Crystal  Space group  Theory  Remark  Result  measured
orthorhombic molybdenum hexafluoride  -  r2SCAN+rVV10  -  occupation n_4d per Mo atom 2.9; DOS-weighted average of E − E_VBM over occupied Mo 4d states -3.57 eV; occupation n_2p per F atom 5.4; DOS-weighted average of E − E_VBM over occupied F 2p states -1.38 eV  -
SbCl2F5  P-1  r2SCAN+rVV10  -  electron effective mass at 14° from the a axis 0.92 m₀; electron effective mass at 12° from the normal to the ac plane 1.4 m₀; effective mass m_n* for electrons 8° away from the c axis 6.5 m₀  -
Ac3Al2MoO9  P-3m1  r2SCAN+U  -  magnetic moment 0.00 μB/atom  -
Pt  I4/mmm  DFT-r2SCAN  -  total DOS at the Fermi energy calculated with SOC 1.08 per eV per atom; SOC-corrected cohesive energy 5.14 eV atom⁻¹  Pt (Fm-3m): cohesive energy 565.3 kJ/mol (enthalpy of atomisation)
ScRuIn3  Pm-3m  DFT-r2SCAN  -  magnitude of the Ru quadrupole coupling constant 7.36 MHz; highest-frequency Ru NQR line 2.21 MHz  -
Tl2PbHfTe4  C2/c  r2SCAN+rVV10  -  formation energy -0.64 eV atom⁻¹  -
BaMgAg2In2  P-3m1  DFT-r2SCAN  -  density of states at the Fermi level 0.45 per eV per atom  -
Mn2Al5  P6_3/mmc  DFT-r2SCAN  -  C11 193 GPa; C12 63.1 GPa; C13 52.9 GPa; C33 207 GPa; C44 84.2 GPa  -
Cs2CaZnF6  P-3m1  DFT-r2SCAN  -  computed E_gap 5.90 eV  -
MnCu5In2  P4/mmm  DFT-r2SCAN  -  density of states at the Fermi level 0.25 per eV per atom  -
Ca2Ga3Al5  Ibam  DFT-r2SCAN  -  bare plasma frequency ω_pl 3.82 eV; v_F,rms 7.08 ×10⁵ m/s; λ × ρ_0 25.9 ×10⁻¹⁶ Ω m²; smallest principal plasma frequency 2.55 eV; ω_p,max 4.64 eV; product of bulk resistivity and mean free path (ρ_0λ) along the optimal axis 18.9 ×10⁻¹⁶ Ω m²  -
Sr2AgO2Cl  R-3m  r2SCAN shifted to the HSE06 gap  -  long-wavelength limit of the optical refractive index n_∞ 1.86; ε_inf 3.47; n(589 nm) 1.92; long-wavelength birefringence 0.021; optical birefringence at 589 nm 0.032; Abbe number 21  -
MgRh3Al2  P4/mmm  DFT-r2SCAN  metallic, and in good metals electrons carry most of the heat  bulk-to-shear modulus ratio 1.67; longitudinal wave speed c_L 6.37 km s⁻¹; transverse sound velocity 3.67 km s⁻¹; average sound speed v_avg 4.08 km s⁻¹; Debye characteristic temperature 508 K; minimum lattice contribution to the thermal conductivity 1.3 W/m·K  -
Hf2RhIr  Cmcm  DFT-r2SCAN  -  average interband contribution to Im(ε) in the 800–2500 nm range 33  -
Ni3RhIr2  Fddd  DFT-r2SCAN  -  formation energy -0.01 eV atom⁻¹  -
sulphuryl fluoride (SO2F2)  P4_12_12  r2SCAN+rVV10 shifted to the HSE06 gap  -  long-wavelength limit of the optical refractive index n_∞ 1.46; ε_inf 2.14; n(589 nm) 1.47; long-wavelength birefringence 0.049; optical birefringence at 589 nm 0.051; Abbe number 90  -
Rh3ZnGa2  P4/mmm  DFT-r2SCAN  -  V_zz at the Zn nucleus 0.74 ×10²¹ V/m²; EFG asymmetry parameter η at the Zn site 0.00; magnitude of the Zn quadrupole coupling constant 2.18 MHz; highest-frequency Zn NQR line 0.654 MHz; V_zz at the Ga nucleus -0.33 ×10²¹ V/m²; EFG asymmetry parameter η at the Ga site 0.00  -
C14H14N2O5  P-1  DFT-HSE06  -  computed minimum vertical gap between the valence and conduction bands 3.43 eV; computed band gap with SOC 3.38 eV  -
La2NiRhBi4  P-4m2  r2SCAN+rVV10  -  450 nm reflectance 41 %; 550 nm reflectance 49 %; 633 nm reflectance 52 %; 650 nm reflectance 53 %  -
YFeCoB2  I-4m2  DFT-r2SCAN  -  formation energy -0.42 eV atom⁻¹  -
Ti5Si3C  P6_3/mcm  DFT-r2SCAN  -  worst-axis resistivity scaling figure of merit ρ_0 × λ 21.1 ×10⁻¹⁶ Ω m²  -
Mg4Pd5Sn  P4/mmm  DFT-r2SCAN  -  C11 115 GPa; C12 109 GPa; C13 91.5 GPa; C33 151 GPa; C44 48.9 GPa; C66 58.1 GPa  -
CoRuP4  P2/m  DFT-r2SCAN  metallic, and in good metals electrons carry most of the heat  bulk-to-shear modulus ratio 1.31; longitudinal wave speed c_L 8.09 km s⁻¹; transverse sound velocity 4.98 km s⁻¹; average sound speed v_avg 5.49 km s⁻¹; Debye characteristic temperature 682 K; minimum lattice contribution to the thermal conductivity 1.7 W/m·K  -
Fe14ZnGe  Cmmm  DFT-r2SCAN  -  Fe 3d partial density of states at the Fermi level per eV per Fe atom 0.43; Zn 3d partial density of states at the Fermi level per eV per Zn atom 0.013; Ge 4s partial density of states at the Fermi level per eV per Ge atom 0.046; Ge 4p partial density of states at the Fermi level per eV per Ge atom 0.23  -